r2SCAN's bands fitted to HSE06's (with spin-orbit coupling) predicts that InAuSiTe₄ [P222, No. 16] has a band gap of the bands used, in HSE06 with spin-orbit coupling of 0.67 eV. r2SCAN's bands fitted to HSE06's (with spin-orbit coupling) predicts that BiAu₃La₃Sb₃ [R3c, No. 161] (temperature: 900, bands: hse06, carriers: holes, doping: 19) has a band gap of the bands used, in HSE06 with spin-orbit coupling of 0.66 eV. r2SCAN's bands fitted to HSE06's (with spin-orbit coupling) predicts that CdSb₂Br₂ [R3̄m, No. 166] (temperature: 900, bands: hse06, carriers: electrons, doping: 19) has a band gap of the bands used, in HSE06 with spin-orbit coupling of 1.01 eV. r2SCAN's bands fitted to HSE06's (with spin-orbit coupling) gives CdAs [Pbca, No. 61] (temperature: 300, bands: hse06, carriers: holes, doping: 19) a band gap of the bands used, in HSE06 with spin-orbit coupling of 0.64 eV. r2SCAN's bands fitted to HSE06's (with spin-orbit coupling) gives CoTaGe [F4̄3m, No. 216] (temperature: 300, bands: hse06, carriers: holes, doping: 19) a band gap of the bands used, in HSE06 with spin-orbit coupling of 1.72 eV. r2SCAN's bands fitted to HSE06's (with spin-orbit coupling) predicts that Al₂GaSb₃ [Cc, No. 9] has a band gap of the bands used, in HSE06 with spin-orbit coupling of 1.35 eV. r2SCAN's bands fitted to HSE06's (with spin-orbit coupling) gives SnHgSrBa [P4/nmm, No. 129] (temperature: 300, bands: hse06, carriers: holes, doping: 19) a band gap of the bands used, in HSE06 with spin-orbit coupling of 0.20 eV. r2SCAN's bands fitted to HSE06's (with spin-orbit coupling) predicts that rutile germanium dioxide [P4₂/mnm, No. 136] has a band gap of the bands used, in HSE06 with spin-orbit coupling of 3.74 eV. r2SCAN's bands fitted to HSE06's (with spin-orbit coupling) gives Ba₃SiO [Pnma, No. 62] (temperature: 600, bands: hse06, carriers: electrons, doping: 19) a band gap of the bands used, in HSE06 with spin-orbit coupling of 0.60 eV. r2SCAN's bands fitted to HSE06's (with spin-orbit coupling) gives GaAuTe₂ [Ibam, No. 72] (temperature: 600, bands: hse06, carriers: electrons, doping: 19) a band gap of the bands used, in HSE06 with spin-orbit coupling of 0.78 eV. r2SCAN's bands fitted to HSE06's (with spin-orbit coupling) predicts that magnesium bismuthide [I4̄2d, No. 122] (temperature: 900, bands: hse06, carriers: holes, doping: 19) has a band gap of the bands used, in HSE06 with spin-orbit coupling of 0.36 eV. r2SCAN's bands fitted to HSE06's (with spin-orbit coupling) predicts that boron oxide [Pbca, No. 61] (temperature: 300, bands: hse06, carriers: electrons, doping: 19) has a band gap of the bands used, in HSE06 with spin-orbit coupling of 10.45 eV. r2SCAN's bands fitted to HSE06's (with spin-orbit coupling) predicts that Sn₂GeTe₃ [P3m1, No. 156] (temperature: 600, bands: hse06, carriers: electrons, doping: 19) has a band gap of the bands used, in HSE06 with spin-orbit coupling of 0.40 eV. r2SCAN's bands fitted to HSE06's (with spin-orbit coupling) predicts that ScGeAsTe₄ [Pnma, No. 62] (temperature: 900, bands: hse06, carriers: holes, doping: 19) has a band gap of the bands used, in HSE06 with spin-orbit coupling of 0.46 eV. r2SCAN's bands fitted to HSE06's (with spin-orbit coupling) gives ZrCuTlS₃ [Cmcm, No. 63] (temperature: 900, bands: hse06, carriers: electrons, doping: 19) a band gap of the bands used, in HSE06 with spin-orbit coupling of 1.54 eV. r2SCAN's bands fitted to HSE06's (with spin-orbit coupling) gives PbSrTl₂Si₂Te₆ [P3̄1c, No. 163] (temperature: 600, bands: hse06, carriers: electrons, doping: 19) a band gap of the bands used, in HSE06 with spin-orbit coupling of 1.14 eV.